- amorphous In-Ga-Zn oxide (In:Ga:Zn = 1:1:4), hydroxyl's O at interstitial H (charge -1; with two electrons trapped on metals): HSE06 ΔSCF on r²SCAN geometries (remark: a learned potential made the glass; without the cell's charged background, about 0.2 eV higher per unit of positive charge; most sites may ionize in a larger cell; some sites aren't minima in HSE06; some sites include a lasting rearrangement of the glass; most sites are probably less stable than at charge +1) average O 1s chemical shift from the mean oxygen binding energy in the defect-free film (16 sites) 0.97 eV, Eb(O 1s, lowest of 16 sites) − Eb(O 1s, defect-free film mean) 0.18 eV, O 1s binding energy minus its mean over O atoms in the defect-free film, highest of 16 sites 2.37 eV
- Sb-substituted NiAl(110) (one Al replaced in the terminating Al/Ni plane): RPBE on rescaled rev-vdW-DF2 geometries (remark: the same calculation in rev-vdW-DF2 missed its lab check on pure metals) E_form(Sb_Al) with respect to SbH3(g) − 3/2 H2(g) and solid Al -1.01 eV, energy of segregation from the corresponding site 4.2 Å deep to this site (negative if favorable) -2.09 eV
- Pd5InSe (No. 123), r2SCAN structure: LAK + Boltzmann transport with a constant relaxation time (remark: the same calculation in r2SCAN missed its lab check on Hall coefficients for a constant mean free path) ordinary low-field Hall coefficient RH for B ∥ a at 295 K (negative for electrons) -4.05 ×10⁻¹⁰ m³/C, RH (ordinary, B → 0, B ∥ c, T = 295 K, negative if electron-like) -1.02 ×10⁻¹⁰ m³/C, ordinary ⟨RH⟩ (295 K, B → 0, orientation average) -3.04 ×10⁻¹⁰ m³/C
- a shorted capacitor of tetragonal (P4mm) BaTiO3 (001) between Pt(001) electrodes, 17 cation planes thick, ending in TiO2, at -1% biaxial strain, fcc Pt strained to fit the film, abrupt single-domain model: r²SCAN+rVV10 (remark: not checked against measurements; sensitive to the k-mesh; carriers spilled into the film in r2SCAN+rVV10, so barriers and fields reflect a pinned band edge, not the interface) out-of-plane electric field in the film (negative when opposite to the polarization) -2.4 MV/cm
- α-cristobalite SiO2(101) with 4.9 single silanols per nm², etch step (*O)3Ge(OH) + HCl(g) → (*O)3GeCl + H2O(g) (HCl replacing OH; Ge in place of the reacting Si atom), 1.63 nm² cell: HSE06-D3(BJ)//r²SCAN+rVV10 with a ωB97M-V cluster correction (remark: not checked against measurements) binding energy of the reactant to the surface (negative if bound) -0.34 eV, ΣE(isolated products) − ΣE(isolated reactants) -0.15 eV, reaction energy ΔEr (free reactants to adsorbed products, desorption excluded) -0.49 eV, desorption energy of the gas-phase product 0.35 eV
- a shorted capacitor of wurtzite Al0.67Sc0.33N (0001) between Ti-ended TiN(111) electrodes, 8 cation planes thick, ordered alloy with zigzag chains of the rarer cation, rock-salt TiN strained to fit the film, abrupt single-domain model, with 2/3 N added for each outermost cation at its top interface, polarized away from the top interface: TASK on r²SCAN+rVV10 geometries (remark: not checked against measurements; the electrode is strained by up to 5.6%; an electrode reconstructed) out-of-plane electric field in the film (negative when opposite to the polarization) -0.9 MV/cm
- gaseous Si(NH2)(NMe2)2⁻, singlet, anion of: amidobis(dimethylamido)silicon: ωB97X-D3(BJ) minimum center–ligand bond length r(Si–N) 1.812 Å, maximum centre-to-ligand Si–N distance 1.842 Å, N-Si-N bond angle (min.) 95 deg, largest ∠N–Si–N 106 deg
- V_O complex with 2 N replacing 2 neighboring O, near the a-Al2O3/a-InGaZnO4 interface, 5.1 Å into the amorphous Al2O3 from interface 1: DFT-HSE06 (remark: one site in one model; this method missed its lab check) A_iso(14N) of the atom with the highest spin population, q = +3 31.5 MHz